HSE06 on r2SCAN geometries run on amorphous In2O3 (a-In2O3), In atom (bonded to 5 O at 2.08 to 2.21 Å) (the highest in coupling of 3 such), defect-free, quenched sample 1 (remark: such values missed their lab check, which had only other elements; a learned potential made the glass) finished: quadrupole coupling constant C_Q of ¹¹⁵In = 192 MHz
LAK on r2SCAN geometries run on a-InGaO (In:Ga = 3:1), In atom (bonded to 6 O at 2.09 to 2.30 Å), defect-free, quenched sample 3 (remark: such values missed their lab check, which had only other elements; a learned potential made the glass) finished: quadrupole coupling constant C_Q of ¹¹⁵In = 159 MHz
HSE06 on r2SCAN geometries run on a-InZnO (In:Zn = 5:1), In atom (bonded to 5 O; to 6 O without the defect; 2.71 Å from the defect) at an O vacancy holding two H (charge +2; as one H on metal and a hydroxyl; the missing O was bonded to 4 In and 1 Zn; nearest metals Zn at 2.0 Å, In at 2.3 Å, In at 2.6 Å, In at 2.7 Å and In at 2.8 Å) (remark: such values missed their lab check, which had only other elements; a learned potential made the glass; the sign means little, as η is near 1) finished: quadrupole coupling constant C_Q of ¹¹⁵In = -155 MHz
LAK on r2SCAN geometries run on amorphous InGaZnO4 (a-InGaZnO4), In atom (bonded to 5 O and 1 H; to 6 O without the defect; 1.95 Å from the defect) at an O vacancy holding one H (charge +1; as H on metal; the missing O was bonded to 3 In and 1 Ga; nearest metals In at 1.9 Å, In at 2.1 Å, Ga at 2.4 Å, In at 2.4 Å and Ga at 3.3 Å) (remark: such values missed their lab check, which had only other elements; a learned potential made the glass; includes a lasting rearrangement of the glass) finished: quadrupole coupling constant C_Q of ¹¹⁵In = 225 MHz
r²SCAN run on amorphous In-Ga-Zn oxide (In:Ga:Zn = 2:1:2), In atom (bonded to 5 O at 2.06 to 2.28 Å), defect-free, quenched sample 4 (remark: such values missed their lab check, which had only other elements; a learned potential made the glass) finished: quadrupole coupling constant C_Q of ¹¹⁵In = 243 MHz, quadrupolar asymmetry parameter ηQ = 0.63
r²SCAN run on amorphous mixed oxide of indium, gallium and zinc in the atomic proportions 2:1:3, In atom (bonded to 7 O at 2.12 to 2.52 Å), defect-free, quenched sample 1 (remark: such values missed their lab check, which had only other elements; a learned potential made the glass) finished: quadrupole coupling constant C_Q of ¹¹⁵In = 183 MHz, quadrupolar asymmetry parameter ηQ = 0.89
LAK on r2SCAN geometries run on amorphous In-Ga-Zn oxide (In:Ga:Zn = 4:1:1), In atom (neighbours O at 2.10, 2.12, 2.13, 2.15, 2.33 and 2.51 Å; nearest metal Ga at 3.09 Å; 3.2 Å from the defect) at interstitial H (charge +1; as a hydroxyl; nearest metals Ga at 2.4 Å, In at 2.6 Å, In at 2.6 Å, In at 2.9 Å and Ga at 3.2 Å) (remark: such values missed their lab check, which had only other elements; a learned potential made the glass) finished: quadrupole coupling constant C_Q of ¹¹⁵In = -140 MHz, quadrupolar asymmetry parameter ηQ = 0.89
LAK on r2SCAN geometries run on amorphous mixed oxide of indium, gallium and zinc in the atomic proportions 10:1:1, In atom (bonded to 5 O at 2.04 to 2.30 Å), defect-free, quenched sample 4 (remark: such values missed their lab check, which had only other elements; a learned potential made the glass) finished: quadrupole coupling constant C_Q of ¹¹⁵In = -337 MHz